HSE06 gives N_i in Sr2VN3 in C2/c (remark: further charges may be stable) a transition level above valence band (+3/+1) of 0.28 eV, a transition level below conduction band (+3/+1) of 2.26 eV, a transition level above valence band (+1/0) of 0.90 eV, a transition level below conduction band (+1/0) of 1.64 eV, a transition level above valence band (0/-1) of 2.01 eV and a transition level below conduction band (0/-1) of 0.52 eV.
r²SCAN with HSE06 band edges gives Mn on Ge's site in rutile GeO2 in P42/mnm a transition level above valence band (0/-1) of 3.20 eV and a transition level below conduction band (0/-1) of 0.54 eV.
r²SCAN with HSE06 band edges gives N_O in Sr2Al2O5 in Ima2 (Wyckoff position 8c at (0.14, 0.05, 0.49)) a transition level above valence band (+1/0) of 0.81 eV, a transition level below conduction band (+1/0) of 3.76 eV, a transition level above valence band (0/-1) of 1.97 eV and a transition level below conduction band (0/-1) of 2.60 eV.
r²SCAN with HSE06 band edges predicts that V_Si in Cd2SiAs4 in Pnma (remark: further charges may be stable) has a transition level above valence band (+1/0) of 0.01 eV, a transition level below conduction band (+1/0) of 0.76 eV, a transition level above valence band (0/-2) of 0.25 eV and a transition level below conduction band (0/-2) of 0.52 eV.
r²SCAN+rVV10 with HSE06 band edges gives Se_W in ordered W0.875Mo0.125Se2 in P-6m2 (Wyckoff position 3k (0.83, 0.17, 0.5)) a transition level above valence band (+1/0) of 0.06 eV, a transition level below conduction band (+1/0) of 1.42 eV, a transition level above valence band (0/-1) of 0.81 eV, a transition level below conduction band (0/-1) of 0.67 eV, a transition level above valence band (-1/-2) of 1.39 eV and a transition level below conduction band (-1/-2) of 0.09 eV.
HSE06 predicts that Cl_S in orthorhombic SiS2 has a transition level above valence band (+1/0) of 2.08 eV, a transition level below conduction band (+1/0) of 1.76 eV, a transition level above valence band (0/-1) of 2.85 eV and a transition level below conduction band (0/-1) of 0.99 eV.
HSE06 gives Te_i in ordered Hg0.5Cd0.5Te in Pmn21 a transition level above valence band (+2/+1) of 0.26 eV, a transition level below conduction band (+2/+1) of 0.46 eV, a transition level above valence band (+1/0) of 0.29 eV and a transition level below conduction band (+1/0) of 0.43 eV.
DD-RSH-CAM gives H_i in α-Mg2V2O7 in P21/c a transition level above valence band (+1/0) of 2.72 eV and a transition level below conduction band (+1/0) of 3.95 eV.